DFT results

Task: estimate the r²SCAN+SOC result for a neutral Ba vacancy in Ba2Au2SnAs [P-6m2] (24-atom cell, from the pure elements) (remark: doubtful: it includes the strain energy of another functional's geometry).
Answer: defect formation enthalpy ΔH_f 4.06 eV

Q: What does GGA-PBEsol give for the L21 ZrPd₂In (110) surface (slab thickness = 6.9 Å)?
A: The E_vac − E_F is 4.03 eV.

Q: What does HSEsol give for the Ni₂AuIn (101̄0) surface [P6mm] (slab thickness = 14.6 Å)?
A: The E_vac − E_F is 4.51 eV.

Task: estimate the r²SCAN+SOC result for Sn incorporated on the Nb sublattice (Sn_Nb) in ScGeNbO₆ [P4₂nm] (1 out of 4).
Answer: calculated widest band gap in the vicinity of the Fermi level 2.680 eV and calculated HOMO-LUMO energy gap ΔE_HL 0.000 eV

Task: estimate the GGA-PBEsol result for SrCaNiZn [R3m] (remark: doubtful).
Answer: Fermi velocity averaged over the Fermi surface 3.996 10⁵ m/s

Q: What does N12 give for the Cs₂IrCl₄Br₂ (100) surface [I4/mmm] (slab thickness = 7.4 Å) (remark: doubtful: it includes the strain energy of another functional's geometry)?
A: The surface energy is 0.05 J/m².

Q: What does HSE12s give for the MgScGa (101̄0) surface [P6₃/mmc] (slab thickness = 8.2 Å)?
A: The calculated bandgap is 0.00 eV.

Task: estimate the GAM result for the PdNi₂Sn₄ (0001) surface [R3̄m] (slab thickness = 8.9 Å) (remark: doubtful: it includes the strain energy of another functional's geometry).
Answer: surface energy 0.70 J/m²

Q: What does r²SCAN+rVV10 give for Ta4V4FeCo3 [P422]?
A: The ΔH_f is -0.02 eV per atom.

Task: estimate the r²SCAN result for Cu substituting for Co in Fe3Co4Ge [P4/mmm] (1 in 16).
Answer: density of electronic states g(E) within roughly 0.4 eV on either side of the Fermi level 0.338 states/eV per atom, degree of spin polarisation around E_F -10.80 %, M_tot per cell 61.22 μB and highest spin moment of any atom 3.157 μB

Task: estimate the HSE06 result for PdAu₄SnAs₂ [Immm] (remark: doubtful: the cell and its end members may not have kept one structure).
Answer: mixing enthalpy with respect to Immm Au₅SnAs₂ and Immm Pd₅SnAs₂ -5.273 meV atom⁻¹

Task: estimate the GGA-PBEsol result for the PbO₂ (010) surface [Pnnm] (slab thickness = 12.5 Å).
Answer: surface energy 0.84 J/m²